DFT results

Q: What does r2SCAN give for zinc beryllium oxide (Zn₄BeO₅) (space group Pna2₁)?
A: The V/N is 11 Å³/atom.

Task: estimate the r2SCAN result for Sr₆CaTa₄V₂O₂₁ (space group C2).
Answer: V/N 13 Å³/atom

Q: What does r2SCAN give for potassium lanthanum nickel nitride (KLaNiN₂) (space group P2/m) (remark: the magnetic order is undecided)?
A: The magnetic moment is 0.0 μ_B/atom.

Q: What does r2SCAN give for osmium titanium germanide (Os₂TiGe) (space group Fm-3m)?
A: The theoretical density is 14.77 g/cm³, the E_compound − E_competing phases is 3 meV per atom, the cohesive energy (E_coh) is 6.63 eV/atom and the D(EF) is 0.01 per eV per atom.

Task: estimate the r2SCAN result for Fe₄Co₃Ga intermetallic (space group P4/mbm).
Answer: rigidity modulus 93 GPa and Young's modulus 237 GPa

Q: What does r2SCAN give for Mn₂Au₃ intermetallic (space group I4/mmm)?
A: The formation enthalpy is -0.3 eV/atom.

Task: estimate the r²SCAN+rVV10 result for the (102) surface of HgZn4Se5 (space group P21).
Answer: surface energy γ 0.5 J m-2

Q: What does r2SCAN give for lithium zinc scandium sulfide (LiZn₂ScS₄) (space group R-3m)?
A: The formation enthalpy is -1.4 eV/atom.

Task: estimate the r2SCAN result for MnAl2VSe5 (space group Pm).
Answer: B0 28 GPa

Task: estimate the HSE06 result for Ba₂Mn₂P₃H (space group Cmcm).
Answer: calculated electronic band gap 1.0 eV

Task: estimate the r2SCAN result for aluminum niobium oxide (Al₂NbO₅) (space group P2₁/c).
Answer: theoretical density 4.88 g/cm³, E_compound − E_competing phases 47 meV per atom and cohesive energy (E_coh) 6.54 eV/atom

Task: estimate the r²SCAN+U result for Cu₈GeSi₃O₁₆ (space group P-4m2).
Answer: B0 117 GPa

Task: estimate the r2SCAN result for barium tungsten sulfide (Ba₂WS₅) (space group P2₁/c).
Answer: formation enthalpy -1.5 eV/atom

Task: estimate the r2SCAN result for sodium zinc iron oxide (NaZnFeO₃) (space group Cc).
Answer: calculated electronic band gap 2.4 eV

Q: What does r2SCAN give for Sc₂Ta₃Ir₅ intermetallic (space group P2₁/m)?
A: The V/N is 16 Å³/atom.

Task: estimate the r²SCAN+rVV10 result for SnPo (space group Fm-3m).
Answer: magnetic moment 0.0 μ_B/atom